Compound; Symmetry; Functional; Calculated minimum direct energy gap [eV]; Calculated fundamental gap including spin–orbit effects [eV]
trigonal NpCaRbBr6; P-31c; r2SCAN+rVV10; 1.94; 1.75